Computed values

| compound | space group | system | functional | result |
|---|---|---|---|---|
| MgSeO4 | Cmcm | (011) surface | r2SCAN+rVV10 | surface energy 0.74 J/m² |
| Ba2Mn(AsO4)2 | P21/c, #14 | - | r2SCAN+U | largest atom-resolved magnetic moment 4.21 μB; net magnetization 0.00 T; E(lowest non-FM order) − E(FM) -2 meV per magnetic atom |
| Ba7SnW8N24 | P1, #1 | - | HSE06 | total magnetic moment per atom 0.00 Bohr magnetons per atom |
| ZrPdGe(210) surface | Pnma, #62 | - | RPBE | RPBE-calculated hydrogen adsorption energy ΔE_H* -0.36 eV |
| ScAsS | Pnma, #62 | - | r2SCAN | volume per atom 18.2 Å3/atom |
| Y3Pt5 | P-62m, #189 | - | r2SCAN | calculated density 12.78 g cm⁻³; E_compound − E_competing phases -9 meV per atom; atomization energy per atom 6.36 eV/atom; DOS at EF 0.35 per eV per atom |
| ordered Ga0.25Al1.75O3 | R-3, #148 | neutral O-site vacancy (V_O) | HSE06 | M_tot(with vacancy) − M_tot(pristine) 0.00 μB |
| Li2BaZn | R3m | - | rev-vdW-DF2 | calculated density 3.18 g cm⁻³; E_compound − E_competing phases 24 meV per atom; DOS at EF 0.80 per eV per atom |
| Ag2MgGeTe4 | I-42m, #121 | - | r2SCAN | optical dielectric constant calculated with r2SCAN 10.22 |
| La4Ge3Sb | Cmmm | - | r2SCAN | volume per atom 31.8 Å3/atom |
| Sm8Pd7Sb17 | I-4m2, #119 | spin-restricted | r2SCAN | E_form -0.87 eV/atom |
| TiRh3Zn2(10-10) surface | P-3m1, #164 | - | r2SCAN+rVV10 | electron work function 4.39 eV |
| CdI2-type silicon(IV) sulfide | - | B at the Si position (B_Si) | the study of a defect (r2SCAN+rVV10, against HSE06's band edges) | ΔEf of the defect at midgap under optimal growth conditions for its formation 2.15 eV |
| ordered NiGe0.5Si0.5 | P21/m, #11 | - | r2SCAN | calculated band gap 0.00 eV |
| NbGaGe(113) surface | Fdd2, #43 | - | r2SCAN | surface energy 1.74 J/m² |
| CaYIr4(100) surface | F-43m, #216 | - | r2SCAN | surface energy 1.97 J/m² |